First-principles data

NiPd3Ga2 in Ibam / DFT-r2SCAN / volume-normalised absorption cross-section of a small spherical particle in water over 400–700 nm: 18 μm²/μm³ / volume-normalised absorption cross-section of a small spherical particle in water over 700–1350 nm: 7.6 μm²/μm³